| Compound | Symmetry | System | Functional | V/N [Å³/atom] |
|---|---|---|---|---|
| CaZrO2I2 | P4mm | under 0.5 GPa pressure | DFT-LDA | 20.9 |
| ordered SnS1.5Se0.5 | P3m1 | - | rev-vdW-DF2 | 23.8 |
| LaBiCr2O6 (lanthanum bismuth chromium oxide) | R3 | under 5 GPa pressure | SevenNet-l3i5+D3(BJ) (machine-learned potential) | 11.7 |
| ordered Cd0.5Zn0.5Te | P3m1 | under biaxial strain of -2.4% in the (0001) plane | PBEsol+U | 29.7 |
| NbWCr2N2 (niobium tungsten chromium nitride) | P4/nmm | under biaxial strain of -1.5% in the (100) plane | MACE-MPA-0 (machine-learned potential) | 10.8 |
| ScAlN2 | P4/mmm | -2.4% biaxial strain in the (100) plane | GGA-PBEsol | 9.6 |
| TiMoSeS | P3m1 | - | GGA-PBEsol | 15.2 |
| GeTi2O6 | C222 | - | rigid-ion Morse (force field) | 18.5 |